Simulation summary

Calculations on lutetium gold antimonide (Lu$_3$Au$_3$Sb$_4$) (space group I$\bar{4}$3d) (temperature: 600, bands: hse06, doping: 19) with Boltzmann transport at a constant relaxation time (r²SCAN's bands fitted to HSE06's, without spin-orbit coupling) yield a p-type Seebeck coefficient S (10¹⁹ cm⁻³, 600 K, CRTA) of 523 μV K⁻¹, a hole inertial (conductivity) effective mass at 600 K for p = 10¹⁹ cm⁻³ of 0.88 m0, a p-type complexity factor N$_v$*K* at 600 K and p = 10¹⁹ cm⁻³ of 6.0, a maximum p-type power factor at 600 K (τ = 10 fs) of 54.5 μW/(cm K²), a best-axis power factor S²σ at optimal hole doping at 600 K for a relaxation time of 10 fs of 54.5 μW/(cm K²) and a ratio of the maximum p-type power factor along the best axis to the worst-axis power factor at the same carrier concentration and 600 K of 1.0.
With Boltzmann transport at a constant relaxation time (r²SCAN's bands fitted to HSE06's, with spin-orbit coupling), we obtain for potassium nickel selenide (K$_2$Ni$_3$Se$_4$) (space group Fddd) (temperature: 600, bands: hse06, doping: 19) a p-type Seebeck coefficient S (10¹⁹ cm⁻³, 600 K, CRTA) of 473 μV K⁻¹, a hole inertial (conductivity) effective mass at 600 K for p = 10¹⁹ cm⁻³ of 0.92 m0, a p-type complexity factor N$_v$*K* at 600 K and p = 10¹⁹ cm⁻³ of 3.1, a maximum p-type power factor at 600 K (τ = 10 fs) of 30.7 μW/(cm K²), a best-axis power factor S²σ at optimal hole doping at 600 K for a relaxation time of 10 fs of 46.8 μW/(cm K²) and a ratio of the maximum p-type power factor along the best axis to the worst-axis power factor at the same carrier concentration and 600 K of 318.8.
With Boltzmann transport at a constant relaxation time (r²SCAN's bands fitted to HSE06's, with spin-orbit coupling), we obtain for strontium copper scandium telluride (SrCuScTe$_3$) (space group Cmcm) (temperature: 600, bands: hse06, doping: 19) a p-type Seebeck coefficient S (10¹⁹ cm⁻³, 600 K, CRTA) of 272 μV K⁻¹, a hole inertial (conductivity) effective mass at 600 K for p = 10¹⁹ cm⁻³ of 0.40 m0, a p-type complexity factor N$_v$*K* at 600 K and p = 10¹⁹ cm⁻³ of 1.0, a maximum p-type power factor at 600 K (τ = 10 fs) of 11.7 μW/(cm K²), a best-axis power factor S²σ at optimal hole doping at 600 K for a relaxation time of 10 fs of 15.5 μW/(cm K²) and a ratio of the maximum p-type power factor along the best axis to the worst-axis power factor at the same carrier concentration and 600 K of 2.4.
Calculations on As2 Se2 Te1 (space group C2/m) (temperature: 600, bands: hse06, doping: 19) with Boltzmann transport at a constant relaxation time (r²SCAN's bands fitted to HSE06's, with spin-orbit coupling) yield a p-type Seebeck coefficient S (10¹⁹ cm⁻³, 600 K, CRTA) of 431 μV K⁻¹, a hole inertial (conductivity) effective mass at 600 K for p = 10¹⁹ cm⁻³ of 0.85 m0, a p-type complexity factor N$_v$*K* at 600 K and p = 10¹⁹ cm⁻³ of 2.2, a maximum p-type power factor at 600 K (τ = 10 fs) of 23.9 μW/(cm K²), a best-axis power factor S²σ at optimal hole doping at 600 K for a relaxation time of 10 fs of 27.7 μW/(cm K²) and a ratio of the maximum p-type power factor along the best axis to the worst-axis power factor at the same carrier concentration and 600 K of 1.8.
With Boltzmann transport at a constant relaxation time (r²SCAN's bands fitted to HSE06's, with spin-orbit coupling), we obtain for Al2GeTe (space group I-42d) (temperature: 600, bands: hse06, doping: 19) a p-type Seebeck coefficient S (10¹⁹ cm⁻³, 600 K, CRTA) of 379 μV K⁻¹, a hole inertial (conductivity) effective mass at 600 K for p = 10¹⁹ cm⁻³ of 0.53 m0, a p-type complexity factor N$_v$*K* at 600 K and p = 10¹⁹ cm⁻³ of 2.4, a maximum p-type power factor at 600 K (τ = 10 fs) of 32.8 μW/(cm K²), a best-axis power factor S²σ at optimal hole doping at 600 K for a relaxation time of 10 fs of 34.3 μW/(cm K²) and a ratio of the maximum p-type power factor along the best axis to the worst-axis power factor at the same carrier concentration and 600 K of 1.2.
With Boltzmann transport at a constant relaxation time (r²SCAN's bands fitted to HSE06's, with spin-orbit coupling), we obtain for Ba1 S1 Se2 (space group P2$_1$) (temperature: 600, bands: hse06, doping: 19) a p-type Seebeck coefficient S (10¹⁹ cm⁻³, 600 K, CRTA) of 505 μV K⁻¹, a hole inertial (conductivity) effective mass at 600 K for p = 10¹⁹ cm⁻³ of 1.78 m0, a p-type complexity factor N$_v$*K* at 600 K and p = 10¹⁹ cm⁻³ of 1.7, a maximum p-type power factor at 600 K (τ = 10 fs) of 24.8 μW/(cm K²), a best-axis power factor S²σ at optimal hole doping at 600 K for a relaxation time of 10 fs of 37.6 μW/(cm K²) and a ratio of the maximum p-type power factor along the best axis to the worst-axis power factor at the same carrier concentration and 600 K of 2.4.
Calculations on Ca1 O4 Sr1 (space group C2) (temperature: 600, bands: hse06, doping: 19) with Boltzmann transport at a constant relaxation time (r²SCAN's bands fitted to HSE06's, with spin-orbit coupling) yield a p-type Seebeck coefficient S (10¹⁹ cm⁻³, 600 K, CRTA) of 527 μV K⁻¹, a hole inertial (conductivity) effective mass at 600 K for p = 10¹⁹ cm⁻³ of 2.73 m0, a p-type complexity factor N$_v$*K* at 600 K and p = 10¹⁹ cm⁻³ of 1.2, a maximum p-type power factor at 600 K (τ = 10 fs) of 24.9 μW/(cm K²), a best-axis power factor S²σ at optimal hole doping at 600 K for a relaxation time of 10 fs of 43.1 μW/(cm K²) and a ratio of the maximum p-type power factor along the best axis to the worst-axis power factor at the same carrier concentration and 600 K of 3.1.
With Boltzmann transport at a constant relaxation time (r²SCAN's bands fitted to HSE06's, with spin-orbit coupling), we obtain for strontium copper oxide (Sr$_4$Cu$_2$O$_7$) (space group P2$_1$/c) (temperature: 600, bands: hse06, doping: 19) a p-type Seebeck coefficient S (10¹⁹ cm⁻³, 600 K, CRTA) of 526 μV K⁻¹, a hole inertial (conductivity) effective mass at 600 K for p = 10¹⁹ cm⁻³ of 4.65 m0, a p-type complexity factor N$_v$*K* at 600 K and p = 10¹⁹ cm⁻³ of 0.5, a maximum p-type power factor at 600 K (τ = 10 fs) of 10.0 μW/(cm K²), a best-axis power factor S²σ at optimal hole doping at 600 K for a relaxation time of 10 fs of 17.2 μW/(cm K²) and a ratio of the maximum p-type power factor along the best axis to the worst-axis power factor at the same carrier concentration and 600 K of 2.9.
With Boltzmann transport at a constant relaxation time (r²SCAN's bands fitted to HSE06's, with spin-orbit coupling), we obtain for copper indium aluminum sulfide (Cu$_2$InAlS$_4$) (space group I$\bar{4}$) (temperature: 600, bands: hse06, doping: 19) a p-type Seebeck coefficient S (10¹⁹ cm⁻³, 600 K, CRTA) of 542 μV K⁻¹, a hole inertial (conductivity) effective mass at 600 K for p = 10¹⁹ cm⁻³ of 1.31 m0, a p-type complexity factor N$_v$*K* at 600 K and p = 10¹⁹ cm⁻³ of 4.2, a maximum p-type power factor at 600 K (τ = 10 fs) of 51.6 μW/(cm K²), a best-axis power factor S²σ at optimal hole doping at 600 K for a relaxation time of 10 fs of 57.0 μW/(cm K²) and a ratio of the maximum p-type power factor along the best axis to the worst-axis power factor at the same carrier concentration and 600 K of 1.2.
Calculations on HgGa4Sb4Te (space group Cm) (temperature: 600, bands: hse06, doping: 19) with Boltzmann transport at a constant relaxation time (r²SCAN's bands fitted to HSE06's, with spin-orbit coupling) yield a p-type Seebeck coefficient S (10¹⁹ cm⁻³, 600 K, CRTA) of 303 μV K⁻¹, a hole inertial (conductivity) effective mass at 600 K for p = 10¹⁹ cm⁻³ of 0.37 m0, a p-type complexity factor N$_v$*K* at 600 K and p = 10¹⁹ cm⁻³ of 1.7, a maximum p-type power factor at 600 K (τ = 10 fs) of 13.0 μW/(cm K²), a best-axis power factor S²σ at optimal hole doping at 600 K for a relaxation time of 10 fs of 15.4 μW/(cm K²) and a ratio of the maximum p-type power factor along the best axis to the worst-axis power factor at the same carrier concentration and 600 K of 1.4.
With Boltzmann transport at a constant relaxation time (r²SCAN's bands fitted to HSE06's, with spin-orbit coupling), we obtain for kesterite-type Ag2ZnGeS4 (temperature: 600, bands: hse06, doping: 19) a p-type Seebeck coefficient S (10¹⁹ cm⁻³, 600 K, CRTA) of 542 μV K⁻¹, a hole inertial (conductivity) effective mass at 600 K for p = 10¹⁹ cm⁻³ of 1.48 m0, a p-type complexity factor N$_v$*K* at 600 K and p = 10¹⁹ cm⁻³ of 3.4, a maximum p-type power factor at 600 K (τ = 10 fs) of 46.0 μW/(cm K²), a best-axis power factor S²σ at optimal hole doping at 600 K for a relaxation time of 10 fs of 53.4 μW/(cm K²) and a ratio of the maximum p-type power factor along the best axis to the worst-axis power factor at the same carrier concentration and 600 K of 1.7.
Calculations on tetradymite (Bi$_2$Te$_2$S) (space group R$\bar{3}$m) (temperature: 600, bands: hse06, doping: 19) with Boltzmann transport at a constant relaxation time (r²SCAN's bands fitted to HSE06's, with spin-orbit coupling) yield a p-type Seebeck coefficient S (10¹⁹ cm⁻³, 600 K, CRTA) of 275 μV K⁻¹, a hole inertial (conductivity) effective mass at 600 K for p = 10¹⁹ cm⁻³ of 0.40 m0, a p-type complexity factor N$_v$*K* at 600 K and p = 10¹⁹ cm⁻³ of 3.0, a maximum p-type power factor at 600 K (τ = 10 fs) of 28.0 μW/(cm K²), a best-axis power factor S²σ at optimal hole doping at 600 K for a relaxation time of 10 fs of 32.3 μW/(cm K²) and a ratio of the maximum p-type power factor along the best axis to the worst-axis power factor at the same carrier concentration and 600 K of 1.7.
Calculations on Cu1 La1 O1 Te1 (space group P4/nmm) (temperature: 600, bands: hse06, doping: 19) with Boltzmann transport at a constant relaxation time (r²SCAN's bands fitted to HSE06's, with spin-orbit coupling) yield a p-type Seebeck coefficient S (10¹⁹ cm⁻³, 600 K, CRTA) of 342 μV K⁻¹, a hole inertial (conductivity) effective mass at 600 K for p = 10¹⁹ cm⁻³ of 0.61 m0, a p-type complexity factor N$_v$*K* at 600 K and p = 10¹⁹ cm⁻³ of 1.3, a maximum p-type power factor at 600 K (τ = 10 fs) of 12.5 μW/(cm K²), a best-axis power factor S²σ at optimal hole doping at 600 K for a relaxation time of 10 fs of 18.2 μW/(cm K²) and a ratio of the maximum p-type power factor along the best axis to the worst-axis power factor at the same carrier concentration and 600 K of 14.5.